According to r²SCAN, Ga2Na2GeS6 in Fdd2, No. 43 has a n(S 3p) per atom summed over filled states of 4.7 and a mean energy of the filled sulfur 3p states measured from the valence band edge of -1.82 eV. According to r²SCAN, Ba2Ga5Sn3 in P-4m2 has a n(Ba 5p) per atom summed over filled states of 5.9, a DOS-weighted average of E − E_F over occupied Ba 5p states of -14.34 eV, a n(Ga 4s) per atom summed over filled states of 1.3, a DOS-weighted average of E − E_F over occupied Ga 4s states of -6.15 eV, a n(Ga 4p) per atom summed over filled states of 2.2 and a DOS-weighted average of E − E_F over occupied Ga 4p states of -3.23 eV. According to r²SCAN, OsBiSe in P21/c, No. 14 has a n(Bi 6s) per atom summed over filled states of 1.8, a mean energy of the filled bismuth 6s states measured from the valence band edge of -10.97 eV, a n(Bi 6p) per atom summed over filled states of 3.1, a mean energy of the filled bismuth 6p states measured from the valence band edge of -3.06 eV, a n(Os 5d) per atom summed over filled states of 7.1 and a mean energy of the filled osmium 5d states measured from the valence band edge of -2.32 eV. At the r²SCAN level, ZnPdBa4 in C2/c, No. 15 shows a n(Ba 5p) per atom summed over filled states of 6.0, a DOS-weighted average of E − E_F over occupied Ba 5p states of -14.49 eV, a n(Pd 4d) per atom summed over filled states of 9.7, a DOS-weighted average of E − E_F over occupied Pd 4d states of -2.91 eV, a n(Zn 3d) per atom summed over filled states of 10 and a DOS-weighted average of E − E_F over occupied Zn 3d states of -7.24 eV. According to r²SCAN, RbKPbO3 in C2/c has a n(Rb 4p) per atom summed over filled states of 6.0, a mean energy of the filled rubidium 4p states measured from the valence band edge of -9.58 eV, a n(K 3p) per atom summed over filled states of 5.9, a mean energy of the filled potassium 3p states measured from the valence band edge of -11.66 eV, a n(Pb 6s) per atom summed over filled states of 1.0 and a mean energy of the filled lead 6s states measured from the valence band edge of -6.22 eV. According to r²SCAN, In4NiEu in Cmcm, No. 63 has a n(Eu 5d) per atom summed over filled states of 1.9, a DOS-weighted average of E − E_F over occupied Eu 5d states of -2.68 eV, a n(Eu 4f) per atom summed over filled states of 6.8, a DOS-weighted average of E − E_F over occupied Eu 4f states of -0.45 eV, a n(Ni 3d) per atom summed over filled states of 8.9 and a DOS-weighted average of E − E_F over occupied Ni 3d states of -1.77 eV. According to r²SCAN, Ir4Nb3Ti in P4/mmm, No. 123 has a n(Ti 3d) per atom summed over filled states of 2.8, a DOS-weighted average of E − E_F over occupied Ti 3d states of -3.26 eV, a n(Nb 4d) per atom summed over filled states of 4.2, a DOS-weighted average of E − E_F over occupied Nb 4d states of -2.71 eV, a n(Ir 5d) per atom summed over filled states of 7.9 and a DOS-weighted average of E − E_F over occupied Ir 5d states of -3.41 eV. According to r²SCAN, GaCo4Sc2Ge3 in P-4m2, No. 115 has a n(Ga 4p) per atom summed over filled states of 2.4, a DOS-weighted average of E − E_F over occupied Ga 4p states of -4.02 eV, a n(Ge 4s) per atom summed over filled states of 1.4, a DOS-weighted average of E − E_F over occupied Ge 4s states of -9.35 eV, a n(Ge 4p) per atom summed over filled states of 3.1 and a DOS-weighted average of E − E_F over occupied Ge 4p states of -3.69 eV. At the r²SCAN+rVV10 level, InLa3Se6 in Cmc21, No. 36 shows a n(Se 4p) per atom summed over filled states of 4.6 and a mean energy of the filled selenium 4p states measured from the valence band edge of -1.65 eV. According to r²SCAN+U, RhFeSr3O7 in I4mm, No. 107 has a n(Fe 3d) per atom summed over filled states of 5.6, a DOS-weighted average of E − E_F over occupied Fe 3d states of -6.05 eV, a n(Rh 4d) per atom summed over filled states of 6.8, a DOS-weighted average of E − E_F over occupied Rh 4d states of -4.17 eV, a n(O 2p) per atom summed over filled states of 5.1 and a DOS-weighted average of E − E_F over occupied O 2p states of -2.85 eV. According to r²SCAN, La6Ru2Ir in C2/m has a n(La 5d) per atom summed over filled states of 2.2, a DOS-weighted average of E − E_F over occupied La 5d states of -1.79 eV, a n(La 4f) per atom summed over filled states of 0.2, a DOS-weighted average of E − E_F over occupied La 4f states of -1.70 eV, a n(Ru 4d) per atom summed over filled states of 7.3 and a DOS-weighted average of E − E_F over occupied Ru 4d states of -2.03 eV. According to r²SCAN, AlCu6Y12 in Im-3, No. 204 has a n(Y 4d) per atom summed over filled states of 2.1, a DOS-weighted average of E − E_F over occupied Y 4d states of -1.50 eV, a n(Cu 3d) per atom summed over filled states of 9.7, a DOS-weighted average of E − E_F over occupied Cu 3d states of -3.55 eV, a n(Al 3p) per atom summed over filled states of 2.8 and a DOS-weighted average of E − E_F over occupied Al 3p states of -1.55 eV.